| formula | symmetry | system | theory | result |
|---|---|---|---|---|
| NaTa(BO3)2 | R-3 | - | r2SCAN with spin-orbit coupling | VBM spin splitting (r2SCAN) 0.000 meV; Rashba parameter at the VBM (r2SCAN) 0.00 eV Å; r2SCAN spin splitting at the conduction band minimum 0.000 meV; r²SCAN conduction-band-edge Rashba constant 0.00 eV Å; valence-band-edge valley splitting calculated with r²SCAN 0.000 meV |
| CdAsP | I212121 | - | HSE06 | theoretical energy band gap 1.15 eV |
| ZnBeGeO4 | Pnma | temperature: 300 | Boltzmann equation in PET-MAD, on a structure that the potential relaxed and DFT didn't | average lattice thermal conductivity at 300 K from the Boltzmann transport equation with a machine-learned potential 7.25 W m⁻¹ K⁻¹; lattice thermal conductivity along the most conductive direction at 300 K from the Boltzmann transport equation with a machine-learned potential 9.35 W m⁻¹ K⁻¹; MLIP-BTE phonon thermal conductivity at 300 K, minimised over all directions 4.03 W m⁻¹ K⁻¹; κ_ph anisotropy ratio (max/min, 300 K, MLFF + BTE) 2.32; average isotopically pure lattice thermal conductivity at 300 K (BTE, machine-learning potential) 7.38 W m⁻¹ K⁻¹; average phonon broadening relative to mode frequency at 300 K from the BTE with a machine-learning force field 1.7 % |
| ZnSe7 | C2 | - | HSE06 | theoretical energy band gap 1.83 eV |
| Li7Mn2O6F3 | C2/m | - | r2SCAN+U | formation energy from the elements -2.52 eV per atom |
| LiSc2Ir | Fm-3m | - | isotropic Eliashberg theory in PBEsol | superconducting transition temperature from isotropic Eliashberg theory 0.0 K |
| NbMoSeS2 | P21/m | compare: mixture | LDA | volume in the local-density approximation 17.21 Å³/atom; LDA formation energy -0.982 eV per atom |
| Ca2AgPI2 | P63/mmc | - | r2SCAN+rVV10 | cell volume per atom 29.8 Å³/atom |